CuZn5O6 [P3m1] / SevenNet-0 (machine-learned potential) / lowest ω_opt(Γ) (< 0 if imaginary) 44.01 1/cm
Hg4SSeTe2 [R3m] / Stillinger-Weber (force field) / lowest ω_opt(Γ) (< 0 if imaginary) 28.39 1/cm
ordered Cd0.5Hg0.5Te [P-4m2] / CHGNet 0.3.0 (machine-learned potential) / lowest ω_opt(Γ) (< 0 if imaginary) 15.67 1/cm
Ge3C [Cm] / PET-OMAD-S (machine-learned potential) / lowest ω_opt(Γ) (< 0 if imaginary) 59.22 1/cm
VSe2, 2D form / CHGNet 0.3.0 (machine-learned potential) / lowest ω_opt(Γ) (< 0 if imaginary) 73.90 1/cm
1T-NiTe2 [P-3m1], biaxial ε∥ = -2%, (0001) plane / DFT (LDA) / lowest ω_opt(Γ) (< 0 if imaginary) 93.62 1/cm
Hg2FI [I4mm] / DFT-PBEsol / lowest ω_opt(Γ) (< 0 if imaginary) -38.88 1/cm / direction-averaged optical dielectric constant 5.997 / directionally averaged long-wavelength refractive index 2.449 / refractive index difference ne − no 0.515
SiO2 [Fd-3m], -2.4% uniaxial strain along [111] / PET-OMAD-S+D3(BJ) (machine-learned potential) / lowest ω_opt(Γ) (< 0 if imaginary) -117.8 1/cm
CaMgAsI [Pmm2], biaxial ε∥ = +2%, (001) plane / DFT-PBEsol / lowest ω_opt(Γ) (< 0 if imaginary) 41.20 1/cm
Tl2Li2SnS4 [Ibam] / MACE-MPA-0 (machine-learned potential) / lowest ω_opt(Γ) (< 0 if imaginary) 17.32 1/cm
Li5NCl2 [R-3m] / DFT-PBEsol / lowest ω_opt(Γ) (< 0 if imaginary) 104.0 1/cm / direction-averaged optical dielectric constant 3.729 / directionally averaged long-wavelength refractive index 1.931 / refractive index difference ne − no -0.023
KGdO2 [R-3m] / DFT-PBEsol / lowest ω_opt(Γ) (< 0 if imaginary) 98.16 1/cm